{"formula": "La3NiSn3Ge2", "sg": "P-62m", "xc": "r²SCAN", "states at the Fermi level per eV per atom of its element (La 5d)": 0.59, "states at the Fermi level per eV per atom of its element (La 4f)": 0.089, "states at the Fermi level per eV per atom of its element (Ni 3d)": 0.60, "states at the Fermi level per eV per atom of its element (Sn 5s)": 0.091, "states at the Fermi level per eV per atom of its element (Sn 5p)": 0.32, "states at the Fermi level per eV per atom of its element (Ge 4s)": 0.060}
{"formula": "Sc5Al3C4", "sg": "P4/mbm", "xc": "r²SCAN", "states at the Fermi level [per eV per atom]": 0.28}
{"formula": "tetragonal GaLaGe2", "sg": "P4/mmm", "xc": "r²SCAN", "colour CIELAB (L*)": 88, "colour CIELAB (a*)": 1, "colour CIELAB (b*)": 5, "colour CIELAB (C*)": 5}
{"formula": "orthorhombic FeCoS2", "sg": "Aem2", "xc": "r²SCAN", "mean spins with what they induce (Co) [μB]": 1.94, "mean spins with what they induce (Fe) [μB]": 3.47}
{"formula": "tetragonal TaCs3Cl7", "sg": "P4/mbm", "xc": "r2SCAN+rVV10", "net magnetic moment [μB/atom]": 0.09}
{"formula": "W2O3(PO4)2", "sg": "Pnma", "xc": "r²SCAN", "mean Bader charge (W) [e]": 3.18, "mean Bader charge (P) [e]": 3.92, "mean Bader charge (O) [e]": -1.29}
{"formula": "monoclinic Pb2P3O10", "sg": "Cm", "xc": "r²SCAN", "unscreened plasma energy of free electrons [eV]": 1.47, "least unscreened plasma energy over polarisations [eV]": 1.12, "lowest plasmon [eV]": 23.75, "sunlight absorbed by an opaque piece [%]": 88, "daylight through a 10 nm film [%]": 90, "width of hyperbolic range [eV]": 0.07}
{"formula": "Ca5MgS6", "sg": "C2/m", "xc": "r²SCAN", "electron density of states mass [m_e]": 1.1, "effective density of conduction states at 300 K [per cm³]": 2.8e+19, "distance to the next conduction band [eV]": 0.63, "hole mass [m_e]": 0.97, "hole density of states mass [m_e]": 1.7, "effective density of valence states at 300 K [per cm³]": 5.3e+19}